First-principles data

r2SCAN predicts that the (301) face of Mo8W (space group I4/mmm, No. 139) has a γ_surf of 3.07 J m-2.
r2SCAN gives AcB6 (space group Pm-3m) a shear modulus of 157 GPa and a modulus of elasticity of 364 GPa.